surface decomposition of AlHF* to AlH* + F* on the Al termination of RuAl(100) / optB88-vdW//rev-vdW-DF2 (remark: this method puts whole depositions too far uphill) / energy change of the surface reaction, each species adsorbed on its own: 0.27 eV
reaction Al(C2H5)(Cp)* → Al(Cp)* + C2H5* on Al/Co-terminated CoAl(110) / rev-vdW-DF2 (remark: this method puts whole depositions too far uphill) / energy change of the surface reaction, each species adsorbed on its own: 0.38 eV
surface decomposition of OSiO* to SiO* + O* on the Al termination of Al3Ta(110) / rev-vdW-DF2 (remark: not checked against measurements) / energy change of the surface reaction, each species adsorbed on its own: 0.62 eV
dissociation of adsorbed N2O into adsorbed NO and N on Ru(0001) / optB88-vdW//rev-vdW-DF2 (remark: not checked against measurements) / energy change of the surface reaction, each species adsorbed on its own: -2.15 eV
decomposition of adsorbed Rh(C2H5)F3 to adsorbed RhF3 and adsorbed C2H5 on Al/Rh-terminated RhAl(110) / optB88-vdW//rev-vdW-DF2 (remark: this method puts whole depositions too far uphill) / energy change of the surface reaction, each species adsorbed on its own: 1.34 eV
dissociation of adsorbed cyclo[CH(O)CH2CH2CHCHCH] into cyclo[CH(O)CH2CHCHCHCH]* and H* on Mo(110) / optB88-vdW//rev-vdW-DF2 (remark: not checked against measurements) / energy change of the surface reaction, each species adsorbed on its own: -0.55 eV
the reaction CH3NH* → CH3N* + H* on Ru/Si-terminated CsCl-type RuSi(110) / rev-vdW-DF2 (remark: not checked against measurements) / energy change of the surface reaction, each species adsorbed on its own: -0.19 eV
dissociation of adsorbed AlHBr2 into adsorbed AlHBr and Br on W(110) / RPBE//rev-vdW-DF2 (remark: this method puts whole depositions too far uphill) / energy change of the surface reaction, each species adsorbed on its own: -0.73 eV
a-Si3N4 slab terminated by NH2 (4.3 nm⁻²) and NH (4.3 nm⁻²), reaction [C7H5O2]* + MoO2Cl2 → Cl* + [C7H5O2]MoO2Cl at a full inhibitor layer of benzoic acid (bound by PhCOOH + NH2* → C7H5O2* + NH3; 4.3 per nm²), less one molecule per cell,, A = 1.16 nm² per cell / r2SCAN+rVV10 (remark: not checked against measurements; its edge-sharing tetrahedra may be unusually reactive; one patch of a glass that a learned potential made; the slab has a lower form) / overall reaction energy, separated reactants to separated products: 0.54 eV
a-TiO2 slab with 4.1 surface OH per nm², reaction [C5H7O2]* + HfCl4 → Cl* + [C5H7O2]HfCl3* at a full inhibitor layer of acetylacetone (enol) (bound by Hacac + OH* → C5H7O2* + H2O; 2.0 per nm²), A = 1.46 nm² per cell / ωB97M-V//r2SCAN+rVV10 (remark: not checked against measurements; one patch of a glass that a learned potential made) / energy change of reaction from isolated reactants to adsorbed products: -1.25 eV
chlorine-terminated Si(001)-2×1 surface, reaction SiH2(g) + Cl* → SiH2Cl* (insertion in a surface bond) at a surface Si atom, A = 2.36 nm² per surface cell / RPBE//r2SCAN+rVV10 (remark: not checked against measurements; a structure isn't fully relaxed) / reaction energy ΔE, separated reactants → product: -2.23 eV
elementary step *IrF → *Ir + *F on Ir(211) / r2SCAN+rVV10//rev-vdW-DF2 (remark: this method puts whole depositions too far uphill) / energy change of the surface reaction, each species adsorbed on its own: 0.34 eV
methyl-functionalized amorphous SiO2 (model of SiOCH) with 2.8 Si-CH3/nm² and 1.4 OH/nm², reaction O-H* + TaCl5 → O-TaCl4* + HCl, A = 1.45 nm² per cell / ωB97M-V//r2SCAN+rVV10 (remark: not checked against measurements; one patch of a glass that a learned potential made; the slab may have a lower form) / energy change of reaction from isolated reactants to adsorbed products: -0.72 eV / overall reaction energy, separated reactants to separated products: -0.50 eV / reaction energy for desorption of the gaseous product: 0.22 eV
surface reaction Me-amd(ads) + HCOOH(ads) → HMe-amd(ads) + HCOO(ads) on Cu(111), HMe-amd: N,N'-dimethylacetamidine, Me-amd: N,N'-dimethylacetamidinate / optB88-vdW//rev-vdW-DF2 (remark: not checked against measurements) / energy change of the surface reaction, each species adsorbed on its own: -0.43 eV
reaction MoH2Cp2* → MoH2(Cp)* + (Cp)* on Mo/N-terminated β-Mo2N(001) / optB88-vdW//rev-vdW-DF2 (remark: this method puts whole depositions too far uphill) / energy change of the surface reaction, each species adsorbed on its own: -0.39 eV
SiClCH3* dissociation to SiCH3* + Cl* on the NiSi(111) surface exposing both Ni and Si / rev-vdW-DF2 (remark: not checked against measurements) / energy change of the surface reaction, each species adsorbed on its own: -0.85 eV
decomposition Si3H8* → SiH3SiH2SiH2* + H* over MnP-structured RhSi (011), Si termination, axes b < a < c / rev-vdW-DF2 (remark: not checked against measurements) / energy change of the surface reaction, each species adsorbed on its own: -1.18 eV
organosilicate glass (SiCOH) with 25% of its bridges as Si-CH2-Si (Si32C16O48H32 model), reaction Si-O + H2O → Si-OH + H-O of one molecule with one Si-O bond, averaged over 3 representative bonds / PBE0-D3(BJ) on r2SCAN+rVV10 geometries (remark: the same calculation in r2SCAN+rVV10 missed its lab check on reaction energies; the glass is a bond-switching model) / reaction energy ΔE referenced to the isolated molecule and the bare glass, negative if favorable: 0.83 eV
amorphous Al2O3 with 7.2 OH per nm², reaction Mo(cht)(CO)3 → Mo(cht)(CO)2* + CO (Mo(cht)(CO)3 = tricarbonyl(cycloheptatriene)molybdenum) at a full inhibitor layer of bis(dimethylamino)dimethylsilane (bound by SiMe2(NMe2)2 + H* → SiC4H12N* + C2H7N; 1.8 per nm²), 1.11 nm² cell / rev-vdW-DF2//r2SCAN+rVV10 (remark: not checked against measurements; one patch of a glass that a learned potential made; the slab has a lower form) / overall reaction energy, separated reactants to separated products: 1.96 eV
F–P bond scission of PF* to F* + P* over the Si termination of Mo3Si(110) / optB88-vdW//rev-vdW-DF2 (remark: not checked against measurements) / energy change of the surface reaction, each species adsorbed on its own: -1.27 eV
the reaction Ti(C2H5)I3* → TiI3* + C2H5* on Al-terminated γ-TiAl(110) / RPBE//rev-vdW-DF2 (remark: this method puts whole depositions too far uphill) / energy change of the surface reaction, each species adsorbed on its own: -0.15 eV
surface decomposition of CH3N* to CH3* + N* on the Si termination of TaSi2(10-12) / rev-vdW-DF2 (remark: not checked against measurements; the surface itself rearranges) / energy change of the surface reaction, each species adsorbed on its own: -0.28 eV
the reaction Al(CH3)3I* + Cu* → Al(CH3)2I* + Cu(CH3)* on Al-terminated θ-CuAl2(001) / rev-vdW-DF2 (remark: this method puts whole depositions too far uphill; the surface itself rearranges) / energy change of the surface reaction, each species adsorbed on its own: -0.38 eV
TiN(111), with a full layer of O in the places of the next N, and H on one O in three, reaction O-H* + HfCp(OMe)3 → O-Hf(C5H5)(OMe)2* + MeOH (with further changes of bonds; HfCp(OMe)3 = (cyclopentadienyl)trimethoxohafnium), 0.93 nm² cell / RPBE//r2SCAN+rVV10 (remark: not checked against measurements) / energy change of reaction from isolated reactants to adsorbed products: 0.59 eV
CoI2* dissociation to CoI* + I* on the CoSi(100) surface exposing both Co and Si / r2SCAN+rVV10//rev-vdW-DF2 (remark: this method puts whole depositions too far uphill; the energy of spin polarization is rev-vdW-DF2's; the slab's lower magnetic state isn't used) / energy change of the surface reaction, each species adsorbed on its own: 0.73 eV
H-terminated Si(001)-(2×1) with one monolayer of Ge on top, bare only at the reaction site, reaction Cl* + H* → HCl(g) (recombinative desorption; both atoms leave one Ge atom) with both atoms from the first of two neighbouring top atoms that aren't dimerised (GeH-Cl and GeH-H), A = 2.36 nm² per surface cell / rev-vdW-DF2//r2SCAN+rVV10 (remark: not checked against measurements) / overall reaction energy, products separated: 1.20 eV / reaction energy to the adsorbed products, before desorption: 1.00 eV / energy cost of desorbing the gaseous product from the surface: 0.20 eV
surface reaction HI(ads) → H(ads) + I(ads) on Si-terminated t-MoSi2(112), t = tetragonal / rev-vdW-DF2 (remark: not checked against measurements) / energy change of the surface reaction, each species adsorbed on its own: -1.78 eV
surface decomposition of AlH3Br* to AlH2Br* + H* on the Al termination of Al3Ti(110) / RPBE//rev-vdW-DF2 (remark: this method puts whole depositions too far uphill) / energy change of the surface reaction, each species adsorbed on its own: -0.12 eV
CH3OH* dissociation into CH3* and OH* on Co(0001) / RPBE//rev-vdW-DF2 (remark: not checked against measurements) / energy change of the surface reaction, each species adsorbed on its own: -0.54 eV
a-HfO2 slab with 6.7 surface OH per nm², reaction O-H* + Hf(MeCp)2Me2 → O-Hf(MeCp)Me2* + MeCpH (Hf(MeCp)2Me2 = dimethylbis(methylcyclopentadienyl)hafnium) at a full inhibitor layer of butanethiol (bound by BuSH + OH* → C4H9S* + H2O; 3.3 per nm²), A = 1.19 nm² per cell / optB88-vdW//r2SCAN+rVV10 (remark: not checked against measurements; a surface atom is drawn up, over an unknown barrier; one patch of a glass that a learned potential made; the separated products may be too high) / overall reaction energy, separated reactants to separated products: 0.83 eV